HSE06 predicts that Hf on Si's site next to S on O's site in alpha-quartz SiO2 in P3221 (charge +1, spin 1/2, about C1 symmetry, nucleus: O with 1 Si at 1.61 Å and 1 Hf at 1.93 Å, 2.81 Å from the atom with the most spin) has an isotropic ¹⁷O hyperfine coupling a of -15.4 MHz, an axial ¹⁷O hyperfine coupling b (A∥ = a + 2b) of -5.43 MHz, a quadrupole coupling eQVzz/h of ¹⁷O of -2.86 MHz, a field-gradient asymmetry η of 0.23, a net spin on the atom (in its Voronoi cell) of 0.034 electrons and a net s spin on the atom (in its PAW sphere) of 0.002 electrons. LAK ΔSCF on r2SCAN geometries predicts that an O atom (neighbours Ga at 1.87 Å (which has 5 O), Zn at 1.90 Å (3 O), Ga at 1.92 Å (6 O)) in amorphous Ga-Zn mixed oxide with a molar Ga-to-Zn ratio of 5:1 (pristine structure from quench run 4) (remark: not checked against measurements; a learned potential made the glass) has a core-level O 1s binding-energy shift (relative to its element's mean in the defect-free film) of -0.31 eV. r2SCAN predicts that an O atom (bonded to 1 In and 2 Ga; 3.11 Å from the defect) at an O vacancy (charge +2; the missing O was bonded to 3 In and 1 Zn; nearest metals Zn at 2.0 Å, In at 2.2 Å, In at 2.6 Å, Zn at 2.8 Å and In at 3.2 Å) in amorphous In-Ga-Zn-O (In:Ga:Zn = 2:1:2) (remark: not checked against measurements; a learned potential made the glass; without the cell's charged background, about 0.2 eV higher per unit of positive charge; with the core hole its sign may differ) has an initial-state O 1s binding-energy shift (relative to its element's mean in the defect-free film) of 0.29 eV and an initial-state O 1s binding-energy shift (relative to the same atom without the defect) of 0.18 eV. PBEsol predicts that the band of the Mo-C stretch of CH3 bonded to Mo and Si (mixed with the skeletal bend at Si bonded to three C and three Mo; one mode per cell) at the reacting site after the step SiHMe3 → SiMe3* + H* on bare Mo(110) (1.1 nm² cell) (remark: such values missed their lab check in r2SCAN+rVV10; the product may have lower forms) has a harmonic wavenumber of 333 cm-1. optB88-vdW//rev-vdW-DF2 predicts that the reaction Ir(EtCp)(cod)* → Ir(cyclo[C(CHCH3)CHCHCHCH])(cod)* + H* on Ir(211) precovered with 1.1 (EtCp) per nm² (1.82 nm² cell, cod: 1,5-cyclooctadiene) (remark: the same calculation in rev-vdW-DF2 missed its lab check on clean surfaces' barriers; the layer rearranges into a higher form than its reference, and a lower one may exist; an adsorbate's ring lies on the surface, and has nearly left its metal; the search may have missed a lower arrangement of the layer) has an activation barrier from the adsorbed reactant of 0.83 eV. rev-vdW-DF2 gives the band of the antisymmetric deformation of CH3 bonded to three Ru (2 modes per cell) at the reacting site before the step Me* → CH2* + H* (earlier: Me is adsorbed alone) on Ru(0001) (clean) (in-plane cell area of 1.0 nm²) (remark: not checked against measurements) an infrared intensity (per cell, field normal to the surface) of 0.0 km/mol. HSE06 on r2SCAN geometries gives an In atom (with a share of the trapped electrons; neighbours O at 2.11, 2.11 and 2.19 Å; nearest metal Ga at 2.62 Å; 1.33 Å from the defect) at an O vacancy with one H 2.7 Å away (charge -1; as H on metal; the missing O was bonded to 1 In, 1 Ga and 1 Zn; the metals nearest to the vacant site are In at 1.3 Å, Ga at 1.6 Å, Zn at 2.7 Å, In at 3.1 Å and Ga at 3.4 Å) in amorphous InGaZnO4 quenched at 270 K/ps (remark: such values missed their lab check, which had only other elements; a learned potential made the glass; metals trap two of the electrons, and in HSE06 such forms are almost never as stable as charge +1) a quadrupole coupling C_Q of ¹¹⁵In of -302 MHz and a field-gradient asymmetry η of 0.61. PBEsol predicts that Ga diffusion along the Σ5 (310)[001] symmetric tilt grain boundary in fcc Cu (remark: the same calculation in r2SCAN missed its lab check) has a migration barrier of the pair of substitutional Ga and a vacancy on Cu sites (along [001]) of 0.68 eV, a migration barrier of the pair of substitutional Ga and a vacancy on Cu sites (along [1-30]) of 0.80 eV, a migration barrier of the Ga interstitial or interstitialcy (along [001]) of 0.46 eV and a migration barrier of the Ga interstitial or interstitialcy (along [1-30]) of 0.72 eV. ωB97M-V/C-PCM//B3LYP-D4 predicts that hydrolytic cleavage of the hafnium–oxygen bond of the HfO2 model compound Hf(OH)F2-OHf(OH)3 by H2O in an aqueous medium (hydrolysis in pure H₂O, 3 explicit waters in addition to the reactants) (remark: this method missed its lab check; the change with temperature is unreliable; the metal has fewer neighbors than in many solids, so may react far more easily than its film; the metal may hold too few waters; ωB97M-V's barriers on metals are below measured ones; forms with a further bridge, which can be much lower, were left out) has a log10 of the Eyring rate per bond in s⁻¹ (80 °C, in pure water) of 1.9 and a log10 of the Eyring rate per bond in s⁻¹ (160 °C, in pure water) of 3.8. PBEsol gives non-polar orthorhombic (Pbcn) HfO2 with Ti on 12.5% of the cation sites (clamped to the polar phase's (001) plane at 0% biaxial strain, in its own lowest orientation, one quasi-random Hf28Ti4O64 cell) (remark: not checked against measurements) a calculated band gap (counting any defect levels) of 3.2 eV. DD-PBE0 on HSE06 geometries gives P on Ga's site in zinc-blende GaP in F-43m (charge -1, spin 1/2, about C3v symmetry, nucleus: P with 3 Ga at 2.32 Å, 3.2 Å from the atom with the most spin) a net spin on the atom (in its Voronoi cell) of 0.025 electrons. r2SCAN on HSE06 geometries predicts that the (Ti_Hf + Zr_Hf) complex in polar orthorhombic hafnium oxide in Pca21 (charge -1, spin 1/2, about C1 symmetry, nucleus: O with 2 Hf at 2.02 to 2.10 Å and 1 Ti at 2.10 Å, 2.1 Å from the atom with the most spin) (remark: the electron may be partly the host's own) has a quadrupole coupling eQVzz/h of ¹⁷O of 1.43 MHz and a net spin on the atom (in its Voronoi cell) of 0.007 electrons.